| Compound | Symmetry | Theory | Result |
|---|---|---|---|
| RuCrSr$_{2}$O$_{6}$ | #148 | hybrid DFT (HSE06) | net magnetization 0.0 μ_B/atom |
| CoTaGe | #216 | DFT (r2SCAN) | formation enthalpy -0.5 eV per atom |
| GaNiFeTi | #216 | DFT (r2SCAN) | mass density 7.71 g/cc; cohesive energy 4.62 eV per atom; DOS(E$_{F}$) 0.426 per eV per atom |
| Be$_{3}$Ni$_{2}$La | #191 | DFT (r2SCAN) | mass density 5.88 g/cc; signed distance to the hull of all other phases (positive above) 180 meV per atom; cohesive energy 4.26 eV per atom; DOS(E$_{F}$) 0.71 per eV per atom |